DFT results

As2 Ca1 La1 Ni2 in No. 164 was studied in r2SCAN, where its ρ × λ (worst axis) equals 966 ×10⁻¹⁶ Ω m².
Within r2SCAN+rVV10, La8GaSb5 in I-4 is found to have a ρ × λ (worst axis) of 38.3 ×10⁻¹⁶ Ω m².
Within r2SCAN, Cu3 Ge4 Sr2 Zn1 in No. 115 is found to have a ρ × λ (worst axis) of 26.9 ×10⁻¹⁶ Ω m².
La3Ni7Ag2 in R-3m was studied in r2SCAN, where its ρ × λ (worst axis) equals 27.6 ×10⁻¹⁶ Ω m².
Ag2 Ba1 Y1 in No. 123 was studied in r2SCAN, where its ρ × λ (worst axis) equals 13.3 ×10⁻¹⁶ Ω m².
Within r2SCAN, Ir1 Li1 Pt2 in No. 65 is found to have a ρ × λ (worst axis) of 8.99 ×10⁻¹⁶ Ω m².
Pt4 Si3 Ta1 Y2 in No. 115 was studied in r2SCAN, where its ρ × λ (worst axis) equals 43.3 ×10⁻¹⁶ Ω m².
Within r2SCAN, As4 Hf2 Ni2 Pd2 Ti1 in No. 6 is found to have a ρ × λ (worst axis) of 514 ×10⁻¹⁶ Ω m².